Ba2MgBi2 (Cmc21), (100) surface, 5.0 Å film / DFT-PBEsol / electron affinity: 1.8 eV
Sc3Zr, (0001) film, about 8 Å thick, with Hf for the outermost Sc / DFT-HSE06 / work function: 4.4 eV
CrZn₄ (I4/m), (110)-oriented surface, 8.4 Å film / MACE-MPA-0 (machine-learned potential) / surface energy: 0.9 J/m2
ScRhAu₂ (P4/mmm), Mg_Sc center, 1 in 8 / DFT-PBEsol / substitution energy: 1.1 eV
CuZnRhO₄ (Imma), V_Cu[0] center, 28-atom cell / DFT-r2SCAN / density of states within about 0.4 eV of the Fermi level: 0.598 states/eV per atom
Zr₅Te₄ (I4/m), (001)-oriented surface, 3.8 Å film / DFT-r2SCAN / electron affinity: 3.6 eV
Ca2ZrSnN4 (P2/m) / DFT-HSE06 / calculated band gap: 2.2 eV
Hf2CoNi (P4/mmm), Ti substituting for Hf, 1 in 16 / MACE-MPA-0 (machine-learned potential) / substitution energy: 0.2 eV
Ru5Rh (Cm), (010) surface, 6.7 Å film / DFT-PBEsol / surface energy: 3.7 J/m2
Ta2NiS4 (P-3m1), sheet, 1 layer / rVV10 / cleavage energy: 0.5 J/m2
CaLaZn (I4mm) / DFT-r2SCAN / density of states within about 0.4 eV of the Fermi level: 0.920 states/eV per atom
Sr3Mg2Au3Sn (Amm2), (010) surface, 13.5 Å film / vdW-DF2 / density of states within about 0.2 eV of the Fermi level: 0.622 states/eV per atom